With OFR2, we obtain for Sr4CaCdAl14 in I-42m, No. 121 (remark: doubtful: it includes the strain energy of another functional's geometry) an energy of mixing from Sr2CaAl7 and Sr2CdAl7 in the P-4m2 structure of 12.10 meV/atom.